DFT results

Formula, Space group, System, Functional, Remark, Result, experimental value
ordered HgS₀.₅Te₀.₂₅Se₀.₂₅, #6, -, GGA-PBEsol, -, bulk modulus B0 51 GPa, -
(100) ordered In₀.₈Ga₀.₂As surface, #44, slab thickness = 8.6 Å, HSE, -, VBM depth below vacuum 5.33 eV, -
L12 Au3Ni, Pm-3m, "(111) surface, 11.5 Å film", GGA-PBEsol, -, WF 5.30 eV, -
Ge3Sb2Se6, Cm, "Si substituting for Sb (site 1 of 2), 1 in 6", r2SCAN+rVV10, -, a-axis length 6.750 Å; unit cell dimension b 3.899 Å; cell parameter along the c axis 20.61 Å; mean dopant–neighbour distance over the 6 closest atoms 2.779 Å; relative change in volume per atom -1.571 %, -
Sn₂TiSe₆, #12, "sheet, 2 monolayers", GGA-PBE, -, D(E) averaged from about 0.2 eV below to about 0.2 eV above EF 0.254 states/eV per atom, -
ordered Mg₀.₅Zn₀.₅O, -, "(11-20) film, slab thickness ca. 8 Å, Miller indices {110} in the underlying cubic lattice, Sn substitution at the outermost Mg positions", GGA-PBE, -, CBM depth below vacuum 3.37 eV, -
YAlO₃, #156, -, HSE, -, calculated maximum bandgap in the neighbourhood of the Fermi energy 4.127 eV; calculated E_LUMO − E_HOMO 4.127 eV, -
GaInAl₄N₆, #8, -, GGA-PBEsol, -, me* 0.27 mₑ, -
GaP, -, "(110) film, about 8 Å thick", HSE, -, VBM depth below vacuum 5.81 eV, -
Mo2As2O, R-3m, "(0001) surface, 18.9 Å film", GGA-PBE, -, D(E) averaged from about 0.2 eV below to about 0.2 eV above EF 0.818 states/eV per atom, -
C40 VSi₂, -, -, PW91, -, calculated energy band gap 0.00 eV, "band gap = 0 eV (a metal, no gap)"
Al₃CuPr, #107, -, GGA-PBEsol, -, volume 18.5 Å³ per atom, -
ordered InSb₀.₂₅As₀.₇₅, #8, -, optB88-vdW, -, volume 31.7 Å³ per atom, -
B2 CsCl, -, "V_Cs⁰, 32-atom supercell", GGA-PBEsol, -, mean outward relaxation of the nearest neighbours around the defect 0.121 Å; maximum atomic displacement in the host lattice 0.224 Å, -
layered hexagonal AlN, -, "S_N, 1/24 substitution", r²SCAN, doubtful, substitutional energy 6.50 eV, -
(110) L10 GaTi surface, #123, slab thickness = 9.8 Å, GGA-PBE, doubtful: it includes the strain energy of another functional's geometry, surface formation energy 1.36 J m-2, -